First-principles data

At the r2SCAN meta-GGA level, Al-site Cr in Al1 N2 Ti1 (I4_1/amd, No. 141) (atomically ordered alloy) (remark: not checked against measurements) shows a defect formation energy of dissolved Cr, chemical potentials fixed by bulk Cr and bulk Al of 0.69 eV.
According to PBEsol ΔSCF on r2SCAN+rVV10 geometries, a Cl atom (bonded to Sn; accepting an H bond from O; one of 3 alike) of intact adsorbed SnCl4 on a-HfO2 functionalized with OH at 6.7 groups/nm² (surface coverage 0.84 nm⁻²) (remark: not checked against measurements; one small patch, and a learned potential made the glass) has a Cl 2p3/2 XPS chemical shift referenced to the Cl atom bonded to Sn in the free SnCl4 molecule of -3.11 eV.